DFT results

Task: estimate the HSE06 result for Li2Ca3PuO6 (C2/m).
Answer: computed E_g^dir 3.64 eV

Task: estimate the HSE06 result for LiZnI3 (P-1).
Answer: computed E_g^dir 4.33 eV, computed fundamental gap including spin–orbit effects 3.85 eV and computed lowest direct bandgap including spin-orbit interaction 4.05 eV

Q: What does r²SCAN+rVV10 give for C6H9N3O2 (P21)?
A: The computed E_g^dir is 4.78 eV.

Q: What does GW (G₀W₀@r²SCAN) give for KNaTiO3 (C2/c)?
A: The computed E_g^dir is 6.46 eV, the quasiparticle weight at the valence band maximum is 0.76 and the quasiparticle renormalization factor Z at the CBM is 0.76.

Q: What does HSE06 give for Rb3Bi2NpTe6 (C2/m)?
A: The computed E_g^dir is 2.32 eV.

Task: estimate the r²SCAN+rVV10 result for K2LiTmCl6 (P21/c) (remark: 4f levels left out).
Answer: computed E_g^dir 6.08 eV

Q: What does HSE06 give for C7H9NO3 (P212121)?
A: The computed E_g^dir is 4.03 eV and the computed fundamental gap including spin–orbit effects is 4.02 eV.

Q: What does HSE06 give for Ba6BiP3 (P21/m)?
A: The computed E_g^dir is 0.97 eV, the computed fundamental gap including spin–orbit effects is 0.78 eV and the computed lowest direct bandgap including spin-orbit interaction is 0.78 eV.

Task: estimate the HSE06 result for PrICl2 (P21/m) (remark: 4f levels left out).
Answer: computed E_g^dir 3.94 eV, computed fundamental gap including spin–orbit effects 3.71 eV and computed lowest direct bandgap including spin-orbit interaction 3.71 eV

Q: What does r2SCAN give for KNaRuO4 (P21/m)?
A: The computed E_g^dir is 1.31 eV.

Q: What does r²SCAN+rVV10 give for SiCl2 (C2/c)?
A: The computed E_g^dir is 2.88 eV.

Q: What does r²SCAN+rVV10 give for K3Er2YSe6 (C2/m) (remark: 4f levels left out)?
A: The computed E_g^dir is 2.80 eV.

Q: What does HSE06 give for CsSmMnBr6 (P312) (remark: 4f levels left out)?
A: The computed E_g^dir is 4.72 eV.

Task: estimate the HSE06 result for Ag2ZrTeO6 (R-3).
Answer: computed E_g^dir 3.55 eV, computed fundamental gap including spin–orbit effects 3.41 eV and computed lowest direct bandgap including spin-orbit interaction 3.48 eV

Task: estimate the HSE06 result for Ca2NiNb2O8 (C2/c).
Answer: computed E_g^dir 4.74 eV

Q: What does HSE06 give for CaMgTi2O6 (C2/c)?
A: The computed E_g^dir is 5.79 eV and the computed fundamental gap including spin–orbit effects is 5.79 eV.